DFT results

formula; space group; theory; result
Sc₃SiTe₂; C2/m; HISS; density of states N(E) averaged over approximately EF ± 0.4 eV 0.313 states/eV per atom
Yb₂Ag₃RuSi₄; C222; r2SCAN meta-GGA; "density of states N(E) averaged over approximately EF ± 0.4 eV 2.288 states/eV per atom; max. Γ phonon freq. (computed cell) 455.3 cm⁻¹; formation energy referenced to the I4/mmm phases of YbRu₂Si₂ and YbAg₂Si₂ 47.84 meV per atom"
TaMo₂N₃; R32; r2SCAN+rVV10; "density of states N(E) averaged over approximately EF ± 0.4 eV 0.495 states/eV per atom; formation energy referenced to the P6̄m2 phases of MoN and TaN -1.433 meV per atom"
BaZn₂AlGe; Fmm2; DFT-LDA; density of states N(E) averaged over approximately EF ± 0.4 eV 0.327 states/eV per atom
La₂Pt₂SbAs; C2/m; MS0; density of states N(E) averaged over approximately EF ± 0.4 eV 0.374 states/eV per atom
Mn₂Fe₂N; P4/mmm; DFT-LDA; "density of states N(E) averaged over approximately EF ± 0.4 eV 1.367 states/eV per atom; spin polarization near the Fermi level -8.18 %; largest single-site spin moment (m_max) 2.883 Bohr magnetons"
L12 VIr₃; -; optB88-vdW; density of states N(E) averaged over approximately EF ± 0.4 eV 0.676 states/eV per atom
SrCaNi2Ag2Si4; C222; HSE06 hybrid DFT; "density of states N(E) averaged over approximately EF ± 0.4 eV 0.387 states/eV per atom; Hill shear modulus 47.32 GPa; Young's modulus (Voigt–Reuss–Hill average) 121.7 GPa; max. Γ phonon freq. (computed cell) 363.5 cm⁻¹; formation energy referenced to the I4̄m2 phases of CaNiAgSi₂ and SrNiAgSi₂ 3.910 meV per atom; polycrystalline Poisson's ratio ν (Hill average) 0.286"
TaVIr2O8; Immm; r2SCAN meta-GGA; "density of states N(E) averaged over approximately EF ± 0.4 eV 0.308 states/eV per atom; spin polarization near the Fermi level 25.91 %; largest single-site spin moment (m_max) 1.074 Bohr magnetons"
In₅GaP₅Bi; Pmm2; r2SCAN meta-GGA; density of states N(E) averaged over approximately EF ± 0.4 eV 0.058 states/eV per atom
Nb2Rh2In; I4/mmm; DFT-LDA; density of states N(E) averaged over approximately EF ± 0.4 eV 0.841 states/eV per atom
Sc₆As₃Te₂Se; C2/m; r2SCAN meta-GGA; "density of states N(E) averaged over approximately EF ± 0.4 eV 0.447 states/eV per atom; max. Γ phonon freq. (computed cell) 259.7 cm⁻¹; formation energy referenced to the R3̄m phases of Sc₂AsSe and Sc₂AsTe 12.69 meV per atom"